{"formula": "ScAg2In4", "sg": "P4/mmm", "case": "Cd substituting for In, 1 in 16", "xc": "DFT (LDA)", "DOS within ~0.4 eV of E_F [states/eV per atom]": 0.387}
{"formula": "Ge3 Pt4 Si1 Ta4", "sg": "Cm", "xc": "DFT-PBEsol", "DOS within ~0.4 eV of E_F [states/eV per atom]": 0.351, "Voigt–Reuss–Hill shear modulus [GPa]": 80.73, "isotropic Young's modulus in the Voigt–Reuss–Hill (VRH) scheme [GPa]": 214.1, "frequency of the highest optical mode at Γ in the computed cell [1/cm]": 360.2, "excess enthalpy over a mechanical mixture of P21/m TaPtGe and P21/m TaPtSi [meV atom⁻¹]": 5.410, "Poisson's ratio (Voigt–Reuss–Hill average)": 0.326}
{"formula": "A15 V3Pd", "sg": "Pm-3n", "case": "Fe substituting for Pd, 25% Fe", "xc": "MS-PBEl", "DOS within ~0.4 eV of E_F [states/eV per atom]": 1.062}
{"formula": "Al3 Ga2 Sn1 Sr5", "sg": "P-6m2", "case": "neutral antisite Ga on the Al sublattice (GaAl), 33-atom supercell", "xc": "DFT-PBEsol", "DOS within ~0.4 eV of E_F [states/eV per atom]": 0.382}
{"formula": "Mg3 Rh2 Sc3", "sg": "P-62m", "xc": "r2SCAN+SOC", "DOS within ~0.4 eV of E_F [states/eV per atom]": 0.690}
{"formula": "Sb1 Se1", "sg": "Cm", "xc": "HSE06+D3(BJ)", "DOS within ~0.4 eV of E_F [states/eV per atom]": 0.071}
{"formula": "K2 Nb1 O6 Sn1", "sg": "Fm-3m", "case": "substitutional Ga impurity at the Sn site (GaSn), sublattice concentration 1/4", "xc": "DFT-HSE06", "DOS within ~0.4 eV of E_F [states/eV per atom]": 0.451}
{"formula": "Pd2 Sb1", "sg": "Cc", "case": "substitutional Ge impurity at the Sb site (GeSb) (9-fold site), sublattice concentration 1/12", "xc": "DFT-PBEsol", "DOS within ~0.4 eV of E_F [states/eV per atom]": 0.310}